LDA on r²SCAN+rVV10 geometries run on a free-standing (0001) film of 3 cation layers cut from wurtzite (P63mc) ZnO, 2×2 cell, with 2 × (F⁻ added on the positive face and H⁺ added on the negative face) per 36 Å² cell (remark: not checked against measurements; sensitive to the arrangement of H) finished: vacuum level at the polarization's positive face minus that at its negative face = 1.90 eV
r²SCAN+rVV10 run on a free-standing (111) film of 8 cation layers cut from polar orthorhombic (Pca21) HfO2, polar axis c, with 1 × (OH⁻ added on the positive face and H⁺ added on the negative face) per 45 Å² cell (remark: not checked against measurements; sensitive to the arrangement of H) finished: vacuum level at the polarization's positive face minus that at its negative face = 0.70 eV, change in ionisation energy from the bare film (from the bulk band edge, mean of both faces) = -0.64 eV
r²SCAN+rVV10 run on unsupported 8-cation-layer (011) slab cleaved from ferroelectric o-ZrO2 (Pca21), P ∥ c, 1 HCl(ads) per face, 38 Å² cell (remark: not checked against measurements; it may have no barrier to the lower form; sensitive to the arrangement of H; only metastable) finished: vacuum level at the polarization's positive face minus that at its negative face = -1.82 eV
r²SCAN+rVV10 run on unsupported 6-cation-layer (001) slab cleaved from ferroelectric o-Hf0.5Zr0.5O2 (Pca21), polar axis along c, alternating Hf/Zr layers, 2 OH⁻ added to the positive face and 2 H⁺ to the negative face per 1×2 cell (53 Å²) (remark: not checked against measurements; sensitive to the arrangement of H) finished: vacuum level at the polarization's positive face minus that at its negative face = 0.95 eV
PBEsol on r²SCAN+rVV10 geometries run on (0001) slab in vacuum with 6 cation layers cleaved from bulk wurtzite AlN (space group P6_3mc), 3 each of F⁻ and H⁺ adsorbed on the positive and negative surfaces, respectively, per 2×2 cell of 33 Å² (remark: not checked against measurements; sensitive to the arrangement of H) finished: vacuum level at the polarization's positive face minus that at its negative face = 5.26 eV
r²SCAN on r²SCAN+rVV10 geometries run on (0001) slab in vacuum with 6 cation layers cleaved from bulk wurtzite GaN (space group P6_3mc), 2×2 in-plane supercell, A = 35 Å², 3 NH2⁻ added to the positive termination and an equal number of H⁺ to the negative one (remark: not checked against measurements; sensitive to the arrangement of H) finished: vacuum level at the polarization's positive face minus that at its negative face = 1.44 eV